Simulation summary

crystal	symmetry	functional	result
ordered Sr1.5Ca0.5Al2O5	No. 1	HSE06	D_calc 4.277 g/cm3; ⟨dNN⟩ 1.952 Å; cell parameter a 5.312 Å; lattice parameter b 5.447 Å; cell length c 8.531 Å; average distance between Ca and its 7 nearest neighbours 2.440 Å
ordered Ba0.5Sr0.5AgSbSe3	No. 6	GGA-PBEsol	D_calc 6.069 g/cm3; ⟨dNN⟩ 2.802 Å; cell parameter a 8.434 Å; lattice parameter b 4.189 Å; cell length c 9.259 Å; conventional unit cell angle β 104.4 degrees
Sn3PbSSeTe2	No. 107	GGA-PBEsol	D_calc 6.704 g/cm3; ⟨dNN⟩ 2.922 Å; cell parameter a 6.141 Å; cell length c 24.42 Å; average distance between Pb and its 6 nearest neighbours 3.079 Å; average distance between Sn and its 6 nearest neighbours 3.064 Å
KGaTe2	I-42d	r²SCAN	D_calc 4.151 g/cm3; ⟨dNN⟩ 2.848 Å; cell parameter a 7.878 Å; cell length c 9.385 Å; average distance between K and its 4 nearest neighbours 3.504 Å